Calculated properties

| Crystal | Space group | System | Method | Remark | Result |
|---|---|---|---|---|---|
| dinickel silicide (Ni2Si) | Pnma | off-stoichiometric, +0.2 at.% Si | PBEsol + dilute-defect thermodynamics | the same calculation in r2SCAN missed its lab check on diffusion in compounds; a lower path may exist | c-axis effective activation energy for diffusion mediated by Si vacancies at 300 °C, E_f + Em 5.02 eV; Q_eff ∥ c (300 °C, Ni antisite-vacancy pair, formation + migration) 8.38 eV; effective Ea of diffusion by the divacancy mechanism at 300 °C, c direction, sum of formation and migration energies 3.79 eV |
| zirconium disilicide (ZrSi2) | Cmcm | off-stoichiometric, +0.2 at.% Zr | RPBE + dilute-defect thermodynamics | the same calculation in r2SCAN missed its lab check on diffusion in compounds | Ea^eff (V_Si, a axis, 300 °C), formation + migration 1.18 eV; Q_eff (E_f + Em) for diffusion via Si interstitials, ∥ a, 300 °C 4.63 eV |
| titanium disilicide (TiSi2) | Cmcm | off-stoichiometric, +0.2 at.% Ti | RPBE + dilute-defect thermodynamics | the same calculation in r2SCAN missed its lab check on diffusion in compounds | Ea^eff (V_Si, a axis, 300 °C), formation + migration 0.84 eV; Q_eff (E_f + Em) for diffusion via Si interstitials, ∥ a, 300 °C 5.53 eV |